With DFT-PBE, we obtain for CoAl (P63/mmc) (spins alternating (0001) planes) (remark: doubtful: it includes the strain energy of another functional's geometry) an energy relative to the ferromagnetic start of -7.33 meV per Co atom.